{"compound": "RhGe (rhodium germanide)", "space_group": "Pnma, orthorhombic", "method": "vdW-DF-cx", "electronic DOS in a window of about ±0.2 eV centered on the Fermi energy [states/eV per atom]": 0.483}